{"formula": "the aqueous cleavage of the In-N bond of In(OH)2(H2O)-NHIn(OH)2(H2O) (a cluster model of InN) by water", "case": "3 further explicit waters, in pure water, hydrolysis", "xc": "ωB97M-V/SMD//B3LYP-D4", "remark": "this method missed its lab check; the metal has fewer neighbors than in many solids, so may react far more easily than its film; the metal may hold too few waters; ωB97M-V's barriers on metals are below measured ones; forms with a further bridge, which can be much lower, were left out", "ΔE‡_elec(gas) contribution to ΔG‡ (25 °C) [kJ mol⁻¹]": 31.3, "continuum solvation contribution to ΔG‡ at 25 °C [kJ mol⁻¹]": 22.6, "ZPE part of the Gibbs barrier (25 °C) [kJ mol⁻¹]": -0.7, "thermal enthalpy contribution to the Gibbs free energy of activation at 25 °C [kJ mol⁻¹]": -3.4, "entropic contribution (−TΔS‡) to the Gibbs free energy of activation at 25 °C [kJ mol⁻¹]": 6.5}
{"formula": "breaking of the Si–Br bond in SiH₃-Br by aqueous HF₂⁻", "case": "associative pathway, 3 additional explicit waters, etchant concentration 1 mol/L", "xc": "ωB97M-V/SMD//B3LYP-D4", "remark": "this method missed its lab check; rough, as its top isn't a saddle", "ΔE‡_elec(gas) contribution to ΔG‡ (25 °C) [kJ mol⁻¹]": -57.2, "continuum solvation contribution to ΔG‡ at 25 °C [kJ mol⁻¹]": 39.5, "ZPE part of the Gibbs barrier (25 °C) [kJ mol⁻¹]": 2.2}
{"formula": "splitting of the germanium model compound Ge(GeH₃)₂(OH)-GeH₃ at the Ge-Ge bond by the NH₂O⁻ anion in water", "case": "associative pathway, 3 additional explicit waters, etchant concentration 1 mol/L", "xc": "ωB97M-V/SMD//B3LYP-D4", "remark": "this method missed its lab check; ωB97M-V's barriers for Ge and SiGe are far above those from measured etch rates", "ΔE‡_elec(gas) contribution to ΔG‡ (25 °C) [kJ mol⁻¹]": -39.1, "continuum solvation contribution to ΔG‡ at 25 °C [kJ mol⁻¹]": 68.4, "ZPE part of the Gibbs barrier (25 °C) [kJ mol⁻¹]": -5.0, "thermal enthalpy contribution to the Gibbs free energy of activation at 25 °C [kJ mol⁻¹]": 0.4, "entropic contribution (−TΔS‡) to the Gibbs free energy of activation at 25 °C [kJ mol⁻¹]": 54.1}
{"formula": "the aqueous cleavage of the Ge-Ge bond of GeH3-GeH3 (a cluster model of germanium) by F⁻ with NH4⁺", "case": "3 further explicit waters, etchant at 1 mol/L, its parts already together, direct path with no adduct", "xc": "ωB97M-V/SMD//B3LYP-D4", "remark": "this method missed its lab check; ωB97M-V's barriers for Ge and SiGe are far above those from measured etch rates", "ΔE‡_elec(gas) contribution to ΔG‡ (25 °C) [kJ mol⁻¹]": 118.9, "continuum solvation contribution to ΔG‡ at 25 °C [kJ mol⁻¹]": -7.8, "ZPE part of the Gibbs barrier (25 °C) [kJ mol⁻¹]": -7.9, "thermal enthalpy contribution to the Gibbs free energy of activation at 25 °C [kJ mol⁻¹]": 1.3, "entropic contribution (−TΔS‡) to the Gibbs free energy of activation at 25 °C [kJ mol⁻¹]": 45.6}
{"formula": "attack of two HF molecules in water that cleaves the Si–N bond of Si(CH₂SiH₃)(OH)₂-NHSiH₃ (a molecular model of SiCN)", "case": "reactants plus 3 explicit H2O, preformed etchant complex conc. 1 M, associative mechanism", "xc": "ωB97M-V/SMD//B3LYP-D4", "remark": "this method missed its lab check; ωB97M-V's Si-N barriers are far below those from measured etch rates", "ΔE‡_elec(gas) contribution to ΔG‡ (25 °C) [kJ mol⁻¹]": -2.6, "continuum solvation contribution to ΔG‡ at 25 °C [kJ mol⁻¹]": -23.9, "ZPE part of the Gibbs barrier (25 °C) [kJ mol⁻¹]": 12.1, "thermal enthalpy contribution to the Gibbs free energy of activation at 25 °C [kJ mol⁻¹]": -0.1, "entropic contribution (−TΔS‡) to the Gibbs free energy of activation at 25 °C [kJ mol⁻¹]": 55.0}
{"formula": "the aqueous cleavage of the Mo-O bond of MoO2(OH)-OMoO2OH (a cluster model of MoO3) by Cl⁻", "case": "3 further explicit waters, etchant at 1 mol/L, a path on which the metal first binds the new group", "xc": "ωB97M-V/SMD//B3LYP-D4", "remark": "this method missed its lab check; the vibrations don't confirm a saddle; the metal has fewer neighbors than in many solids, so may react far more easily than its film; the metal may hold too few waters; ωB97M-V's barriers on metals are below measured ones; forms with a further bridge, which can be much lower, were left out", "ΔE‡_elec(gas) contribution to ΔG‡ (25 °C) [kJ mol⁻¹]": 43.8, "continuum solvation contribution to ΔG‡ at 25 °C [kJ mol⁻¹]": 5.9, "ZPE part of the Gibbs barrier (25 °C) [kJ mol⁻¹]": -7.5, "thermal enthalpy contribution to the Gibbs free energy of activation at 25 °C [kJ mol⁻¹]": -2.2, "entropic contribution (−TΔS‡) to the Gibbs free energy of activation at 25 °C [kJ mol⁻¹]": 1.8}
{"formula": "Si–O bond cleavage in Si(OSiH₃)(OH)F-OSiH₃ (a cluster model of SiO₂) by H₂PO₄⁻ in aqueous solution", "case": "associative pathway, 3 additional explicit waters, etchant concentration 1 mol/L", "xc": "ωB97M-V/SMD//B3LYP-D4", "remark": "this method missed its lab check", "ΔE‡_elec(gas) contribution to ΔG‡ (25 °C) [kJ mol⁻¹]": 22.1, "continuum solvation contribution to ΔG‡ at 25 °C [kJ mol⁻¹]": 20.0, "ZPE part of the Gibbs barrier (25 °C) [kJ mol⁻¹]": -6.8, "thermal enthalpy contribution to the Gibbs free energy of activation at 25 °C [kJ mol⁻¹]": -2.7, "entropic contribution (−TΔS‡) to the Gibbs free energy of activation at 25 °C [kJ mol⁻¹]": 7.2}
{"formula": "Ti(OH)₃–OTi(OH)₃ + H₃O⁺(aq) (Ti–O acid hydrolysis, TiO₂ cluster model)", "case": "with 1 more explicit water and 1 M etchant, by hydrolysis", "xc": "ωB97M-V/SMD//B3LYP-D4", "remark": "this method missed its lab check; the metal has fewer neighbors than in many solids, so may react far more easily than its film; the metal may hold too few waters; with so few waters the barrier may be far off; ωB97M-V's barriers on metals are below measured ones; forms with a further bridge, which can be much lower, were left out", "ΔE‡_elec(gas) contribution to ΔG‡ (25 °C) [kJ mol⁻¹]": 50.2, "continuum solvation contribution to ΔG‡ at 25 °C [kJ mol⁻¹]": -7.1, "ZPE part of the Gibbs barrier (25 °C) [kJ mol⁻¹]": 4.4, "thermal enthalpy contribution to the Gibbs free energy of activation at 25 °C [kJ mol⁻¹]": -4.8, "entropic contribution (−TΔS‡) to the Gibbs free energy of activation at 25 °C [kJ mol⁻¹]": 9.0}
{"formula": "aqueous-phase hydrolysis of the Sn-O linkage by water in the SnF₃-OSn(OH)₃ cluster representing SnO₂", "case": "neat H₂O, hydrolytic route, 3 added explicit H₂O", "xc": "ωB97M-V/SMD//B3LYP-D4", "remark": "this method missed its lab check; the metal has fewer neighbors than in many solids, so may react far more easily than its film; the metal may hold too few waters; ωB97M-V's barriers on metals are below measured ones; forms with a further bridge, which can be much lower, were left out", "ΔE‡_elec(gas) contribution to ΔG‡ (25 °C) [kJ mol⁻¹]": 34.8, "continuum solvation contribution to ΔG‡ at 25 °C [kJ mol⁻¹]": 28.2, "ZPE part of the Gibbs barrier (25 °C) [kJ mol⁻¹]": 0.9, "thermal enthalpy contribution to the Gibbs free energy of activation at 25 °C [kJ mol⁻¹]": -1.1, "entropic contribution (−TΔS‡) to the Gibbs free energy of activation at 25 °C [kJ mol⁻¹]": 2.0}
{"formula": "F⁻-induced Al–N bond scission in the AlN model cluster Al(OH)F(H₂O)-NHAl(OH)₂(H₂O) in water", "case": "3 added explicit waters, c(etchant) = 1 mol/L, via initial addition of the new group to the metal", "xc": "ωB97M-V/SMD//B3LYP-D4", "remark": "this method missed its lab check; the metal has fewer neighbors than in many solids, so may react far more easily than its film; the metal may hold too few waters; ωB97M-V's barriers on metals are below measured ones; forms with a further bridge, which can be much lower, were left out", "ΔE‡_elec(gas) contribution to ΔG‡ (25 °C) [kJ mol⁻¹]": 35.6, "continuum solvation contribution to ΔG‡ at 25 °C [kJ mol⁻¹]": 19.6, "ZPE part of the Gibbs barrier (25 °C) [kJ mol⁻¹]": -8.1, "thermal enthalpy contribution to the Gibbs free energy of activation at 25 °C [kJ mol⁻¹]": -0.5, "entropic contribution (−TΔS‡) to the Gibbs free energy of activation at 25 °C [kJ mol⁻¹]": 0.3}
{"formula": "wet-etch step in which aqueous H₂O₂ breaks the Hf-O bond of the HfO₂ cluster model Hf(OH)₂F-OHf(OH)₃ while keeping its own O-O bond", "case": "3 added explicit waters, c(etchant) = 1 mol/L, via initial addition of the new group to the metal", "xc": "ωB97M-V/SMD//B3LYP-D4", "remark": "this method missed its lab check; the metal has fewer neighbors than in many solids, so may react far more easily than its film; the metal may hold too few waters; ωB97M-V's barriers on metals are below measured ones; forms with a further bridge, which can be much lower, were left out", "ΔE‡_elec(gas) contribution to ΔG‡ (25 °C) [kJ mol⁻¹]": 75.6, "continuum solvation contribution to ΔG‡ at 25 °C [kJ mol⁻¹]": -12.8, "ZPE part of the Gibbs barrier (25 °C) [kJ mol⁻¹]": 1.3, "thermal enthalpy contribution to the Gibbs free energy of activation at 25 °C [kJ mol⁻¹]": -2.2, "entropic contribution (−TΔS‡) to the Gibbs free energy of activation at 25 °C [kJ mol⁻¹]": 2.5}
{"formula": "the aqueous cleavage of the Si-Br bond of Si(SiH3)3-Br (a cluster model of silicon after a halogen's etch) by acid hydrolysis with H3O⁺", "case": "1 further explicit water, etchant at 1 mol/L, associative path", "xc": "ωB97M-V/SMD//B3LYP-D4", "remark": "this method missed its lab check; rough, as its top isn't a saddle; with so few waters the barrier may be far off", "ΔE‡_elec(gas) contribution to ΔG‡ (25 °C) [kJ mol⁻¹]": 92.9, "continuum solvation contribution to ΔG‡ at 25 °C [kJ mol⁻¹]": -33.1, "ZPE part of the Gibbs barrier (25 °C) [kJ mol⁻¹]": 11.3, "thermal enthalpy contribution to the Gibbs free energy of activation at 25 °C [kJ mol⁻¹]": -0.5, "entropic contribution (−TΔS‡) to the Gibbs free energy of activation at 25 °C [kJ mol⁻¹]": 45.5}
{"formula": "the aqueous oxidation of the Si-Si bond of Si(OH)-Si at a corner of a ten-atom cage cut from silicon and capped with H, as on a (111) face (a cluster model of silicon) by H2O2 with HF", "case": "3 further explicit waters, etchant at 1 mol/L, its parts already together, multistep oxidation", "xc": "ωB97M-V/SMD//B3LYP-D4", "remark": "this method missed its lab check", "ΔE‡_elec(gas) contribution to ΔG‡ (25 °C) [kJ mol⁻¹]": 48.7, "continuum solvation contribution to ΔG‡ at 25 °C [kJ mol⁻¹]": 7.1, "ZPE part of the Gibbs barrier (25 °C) [kJ mol⁻¹]": -3.6, "thermal enthalpy contribution to the Gibbs free energy of activation at 25 °C [kJ mol⁻¹]": 4.5, "entropic contribution (−TΔS‡) to the Gibbs free energy of activation at 25 °C [kJ mol⁻¹]": 46.5}
{"formula": "NH₂O⁻-induced Si–Si cleavage of SiF₃-SiH₃ in water (cluster model for Si)", "case": "associative pathway, 3 additional explicit waters, etchant concentration 1 mol/L", "xc": "ωB97M-V/SMD//B3LYP-D4", "remark": "this method missed its lab check", "ΔE‡_elec(gas) contribution to ΔG‡ (25 °C) [kJ mol⁻¹]": 83.5, "continuum solvation contribution to ΔG‡ at 25 °C [kJ mol⁻¹]": -39.0, "ZPE part of the Gibbs barrier (25 °C) [kJ mol⁻¹]": -4.6, "thermal enthalpy contribution to the Gibbs free energy of activation at 25 °C [kJ mol⁻¹]": -2.7, "entropic contribution (−TΔS‡) to the Gibbs free energy of activation at 25 °C [kJ mol⁻¹]": 6.9}
{"formula": "Si–O bond cleavage in Si(OH)₂F-OSiH₃ (a cluster model of SiO₂) by HF₂⁻ in aqueous solution", "case": "no additional explicit waters, 1 M etchant, associative pathway", "xc": "ωB97M-V/SMD//B3LYP-D4", "remark": "this method missed its lab check; with so few waters the barrier may be far off", "ΔE‡_elec(gas) contribution to ΔG‡ (25 °C) [kJ mol⁻¹]": 33.3, "continuum solvation contribution to ΔG‡ at 25 °C [kJ mol⁻¹]": -11.0, "ZPE part of the Gibbs barrier (25 °C) [kJ mol⁻¹]": 5.0, "thermal enthalpy contribution to the Gibbs free energy of activation at 25 °C [kJ mol⁻¹]": -3.5, "entropic contribution (−TΔS‡) to the Gibbs free energy of activation at 25 °C [kJ mol⁻¹]": 10.1}
{"formula": "reaction of H₃PO₄ with Sn(OH)–OSnOH (model compound for SnO) that cleaves the Sn–O linkage in aqueous solution", "case": "3 added explicit waters, c(etchant) = 1 mol/L, via initial addition of the new group to the metal", "xc": "ωB97M-V/SMD//B3LYP-D4", "remark": "this method missed its lab check; rough, as its top isn't a saddle; the metal has fewer neighbors than in many solids, so may react far more easily than its film; the metal may hold too few waters; ωB97M-V's barriers on metals are below measured ones; forms with a further bridge, which can be much lower, were left out", "ΔE‡_elec(gas) contribution to ΔG‡ (25 °C) [kJ mol⁻¹]": -25.3, "continuum solvation contribution to ΔG‡ at 25 °C [kJ mol⁻¹]": 45.6, "ZPE part of the Gibbs barrier (25 °C) [kJ mol⁻¹]": 0.6, "thermal enthalpy contribution to the Gibbs free energy of activation at 25 °C [kJ mol⁻¹]": -5.6, "entropic contribution (−TΔS‡) to the Gibbs free energy of activation at 25 °C [kJ mol⁻¹]": 13.3}